DFT results

the gas-phase dissociative ionization e⁻ + GaH2Ph → GaHPh + H⁺ + 2 e⁻ | CCSD(T)//ωB97X-D3(BJ) (remark: not checked against measurements) | thermochemical threshold energy at 0 K: 17.09 eV